Computed values

formula	space group	system	functional	remark	result
reactant-side complex (gas-phase ligand exchange, BBr(CH₃)₂ + Al(CH₃)₃ → B(CH₃)₃ + Al(CH₃)₂Br)	-	total electron spin 0	PBE0-D3(BJ)//ωB97X-D3(BJ)	not checked against measurements	enthalpy at 298 K relative to the separated reactants -31.5 kJ/mol
amorphous In-Zn oxide (In:Zn = 1:5)	-	Zn atom (bonded to 3 O; to 4 O without the defect; 1.93 Å from the defect) at an O vacancy (charge 0; the missing O was bonded to 4 Zn; nearest metals Zn at 1.7 Å, Zn at 1.8 Å, Zn at 1.9 Å, Zn at 2.1 Å and Zn at 3.2 Å)	r²SCAN	not checked against measurements; a learned potential made the glass; it may ionize in a larger cell; with the core hole its sign may differ	initial-state Zn 1s binding-energy shift (relative to its element's mean in the defect-free film) 0.74 eV; initial-state Zn 1s binding-energy shift (relative to the same atom without the defect) 0.66 eV
cerium-doped α-Ga₂O₃ (R-3c), 3.12% Ga-site substitution, 1.3×10²¹ cm⁻³	-	neutral dopants on a regular lattice, r2SCAN cell of the dopant-free crystal, SOC off	LAK on r2SCAN geometries	not checked against measurements; dopant states pin the Fermi level, so the carrier count is an estimate	magnetic moment per dopant 0.93 μB; magnetic moment on Ce 0.93 μB; magnetic moment on Ce's neighbors -0.04 μB
a-HfO₂ on monolayer WS₂	-	O atom (bonded to 4 Hf at 2.11 to 2.34 Å; 2.4 Å from the defect's centre; 4.7 Å into the amorphous HfO2 from the interface) at an O vacancy (charge +2; 5.2 Å into the amorphous HfO2 from the interface) in a stack	r2SCAN ΔSCF on HSE06+D3(BJ) geometries	atoms' shifts narrowly missed their lab check; one small model of the interface; includes a wider rearrangement of the stack	core-level O 1s binding-energy shift (relative to the mean line inside the amorphous HfO2 without the defect) 1.23 eV
a-In-Ga-O (cation ratio In:Ga = 1:1)	-	O atom (bonded to 3 In at 2.05 to 2.13 Å), melt-quench model no. 7, without defects	r2SCAN with semicore states	such values missed their lab check; a learned potential made the glass	quadrupole coupling C_Q of ¹⁷O 5.03 MHz
the aqueous cleavage of the Si-O bond of Si(OSiH3)2(OH)-OH (a cluster model of SiO2) by HO2⁻ (keeping its O-O bond)	-	3 further explicit waters, etchant at 1 mol/L, associative path	r2SCAN-D4/SMD//B3LYP-D4	this method missed its lab check; in ωB97M-V/SMD it lies below a neighboring minimum, so is no barrier from that side	Gibbs energy of the second transition state relative to the separated reactants (H transfer, 25 °C) 31.0 kJ/mol
decomposition of adsorbed Ir(acac)2 to adsorbed Ir(acac) and adsorbed acetylacetonate on Ir(100)	-	acac: acetylacetonate	RPBE//rev-vdW-DF2	this method puts whole depositions too far uphill	reaction energy (each species adsorbed separately) -0.34 eV
fluorinated monoclinic HfO2(-111), with 18.3 F per nm², after adding 6.1 HF per nm²	-	one impact of a neutral 50 eV Ar atom, polar angle 0°, aim 0.1 Å from highest Hf, trajectory clearing an F at 1.6 Å above the top by 1.11 Å and an F at 1.2 Å above the top by 1.72 Å, T_slab = 0 K	PBEsol on r2SCAN geometries	not checked against measurements; a longer run might end differently; one trajectory, not a mean	lasting energy change (of the relaxed slab and whatever left it, at rest, over the untouched slab and the free projectile) 3.49 eV
gaseous Ga(C5Me5)	-	name: (pentamethylcyclopentadienyl)gallium	binary-encounter-Bethe (BEB) theory on G0W0 levels//ωB97X-D3(BJ)	not checked against measurements	total electron-impact ionization cross section at 8 eV 0.0512 Å²; total electron-impact ionization cross section at 10 eV 1.38 Å²; total electron-impact ionization cross section at 12 eV 2.77 Å²; total electron-impact ionization cross section at 15 eV 5.88 Å²; total electron-impact ionization cross section at 20 eV 12.7 Å²; total electron-impact ionization cross section at 30 eV 22.1 Å²
interstitial H near the interface of Al2O3 on cation-terminated In0.5Ga0.5As(001)	-	4.3 Å into the In0.5Ga0.5As from interface 1, the upper cation-terminated (001) face of In0.5Ga0.5As against Al2O3, bonded to 1 As at charge +1, bonded to 1 Ga at charge -1	TASK	one site in one model; its depth differs with its charge; the same calculation in HSE06 missed its lab check	effective correlation energy U (charge 0) -0.87 eV
the reaction SiH3Cl* → SiH3* + Cl* on Ni-terminated δ-Ni2Si(100) (axes b < a < c) precovered with 5.7 CO per nm²	-	1.05 nm² cell	harmonic transition-state theory on optB88-vdW//rev-vdW-DF2	the same calculation in rev-vdW-DF2 missed its lab check on clean surfaces' barriers; the barrier may be too high, as the path starts above the reactants' lowest state; the layer rearranges into a higher form than its reference, and a lower one may exist; no saddle was found on the path	log10 of the reaction probability per collision from the gas (300 °C, if the layer doesn't block it) -0.2
a Si dangling bond (backed by two Si and one O) with added F near the interface of Hf0.5Zr0.5O2/SiO2 on Si(001)	-	0.5 Å into the Si from interface 4, the lower (001) face of Si against SiO2	r²SCAN	one site in one model; the site was built around H, so may be tight; a lower structure may be missing; not checked against measurements	passivation reaction energy (negative if exothermic) exchanging atoms with F2 molecules (Fermi level at mid-gap of Si) -5.50 eV; passivation reaction energy (negative if exothermic) from HF, releasing 1/2 H2 (Fermi level at mid-gap of Si) -2.68 eV
near-interface Si dangling bond with two Si and one Ge back-bonds at SiO₂ on Si-strained Si₀.₇₅Ge₀.₂₅(110)	-	0.8 Å into the Si0.75Ge0.25 from interface 2, total charge 0, reaction: Si• + HF → Si-F + H	HISS	one path at one site in one model; the released atom ends up bonded, not free; not checked against measurements	forward barrier 1.57 eV; reverse barrier 1.40 eV; reaction energy (final less initial state) 0.17 eV
Pca2₁ HfO₂ with Mg on 3.12% and Ta on 6.25% of the cation sites	-	unstressed, one Hf₂₉Ta₂MgO₆₄ SQS, uniform polarization inversion, polar → tetragonal → reversed polar	GGA-PBEsol	not checked against measurements	switching barrier 75.2 meV per formula unit; energy of the reversed state relative to the start, with the dopants left in place -1.5 meV per formula unit; spontaneous polarization (half the charge switched along c) 54.3 μC/cm²
zinc-blende SiC	-	rhodium substituting for silicon (RhSi), 3C polytype, charge -1, spin 1, about Cs symmetry, nucleus: Si with 4 C at 1.87 to 1.90 Å, 3.08 Å from the atom with the most spin, mean of 2 alike	HSE06	the ground state is unsure; the isotropic part lacks core polarization	principal ²⁹Si hyperfine value (smallest in size) -2.36 MHz; principal ²⁹Si hyperfine value (middle in size) -2.70 MHz; principal ²⁹Si hyperfine value (largest in size) -3.38 MHz
antipolar orthorhombic (Pbca) HfO2 with Ca on 3.12% of the cation sites and Ta on 6.25% of the cation sites	-	stress-free, one quasi-random Hf29Ta2CaO64 cell	HSE06 on r2SCAN+rVV10 geometries	not checked against measurements	energy relative to the polar Pca21 phase -13.3 meV per formula unit
SiH₃I* scission to SiH₂I* + H* on Si-terminated ZrSi₂ (021) (axis convention c < a < b)	-	-	harmonic transition-state theory on RPBE//rev-vdW-DF2	a pose with a barely broken bond is lower	log10 of the backward rate constant in s⁻¹ (300 °C, per site at unit coverages) 0.6
interfacial F at coincident Cu(001)/TiN(001)	-	one solute atom per 0.83 nm², with TiN strained 1.5% and 1.5% to fit a 13:9 surface-cell match at 33.7° rotation	RPBE	the same calculation in r2SCAN missed its lab check; an idealized interface, with no sites tried inside the TiN	Rice-Wang change in the work of separation per solute atom (negative if embrittling) (solute on the TiN fracture surface) -1.68 eV
rutile GeO2	P42/mnm	Fe on Ge's site, charge -1, spin 5/2, about D2h symmetry, nucleus: O with 2 Ge at 1.84 to 1.85 Å and 1 Fe at 1.96 Å, 1.96 Å from the atom with the most spin, mean of 4 alike	r2SCAN on HSE06 geometries	-	net spin on the atom (in its Voronoi cell) 0.123 electrons
a single B adatom on bare WC(0001), ending in W	-	-	rev-vdW-DF2	the same calculation in r2SCAN+rVV10 missed its lab check on barriers	hopping diffusion barrier in the easiest direction 0.216 eV
gaseous InH2(OMe)	-	name: dihydrido(methoxo)indium	G0W0@ωB97X-D3(BJ)//ωB97X-D3(BJ)	not checked against measurements	binding energy of occupied level 2 (counted from the highest, with levels of like energy grouped) 10.1 eV; binding energy of occupied level 3 (counted from the highest, with levels of like energy grouped) 11.2 eV; binding energy of occupied level 4 (counted from the highest, with levels of like energy grouped) 13.2 eV; binding energy of occupied level 5 (counted from the highest, with levels of like energy grouped) 14.6 eV; binding energy of occupied level 6 (counted from the highest, with levels of like energy grouped) 14.9 eV; binding energy of occupied level 7 (counted from the highest, with levels of like energy grouped) 15.7 eV
α-cristobalite SiO2(101) with 2.4 OSiMe3 and 2.4 OH per nm²	-	O atom (in a molecule with no bond to the surface; bonded to C and Si; one of 3 alike) of intact adsorbed SiPh(OMe)3, coverage 0.61 per nm²	r2SCAN on r2SCAN+rVV10 geometries	one of several forms of this termination	Bader charge of O (ground state) -1.39 e; Bader charge of O (with the core hole, counting its charge) -0.79 e; adsorbate's gain of Bader electrons with the core hole (which overstates the charge transfer) 0.06; range of the initial-state O 1s shifts over the like atoms (highest less lowest) 0.32 eV
excess fluorine atom in a-Ru₈₀P₂₀	-	single-cell value, site of lowest energy, neighbors Ru (2.06 Å), Ru (2.11 Å), Ru (2.51 Å), Ru (2.61 Å)	r²SCAN	a learned potential made the glass	Bader charge of F -0.73 e; rough partial volume of F 11.1 Å³; largest displacement of a host atom (one of P) 1.29 Å
second TS for breaking the Ge-Ge bond of Ge(GeH₃)(OH)₂-GeH₃ (model cluster for germanium) by OH⁻ in water	-	4 further explicit waters, etchant at 1 mol/L, associative path; at this point: Ge-Ge breaks	ωB97M-V/SMD//B3LYP-D4	-	Ge-Ge Wiberg bond order (bond to the leaving group) 0.19; intrinsic atomic orbital charge on the central Ge 1.28 e; intrinsic atomic orbital charge on the leaving Ge -0.37 e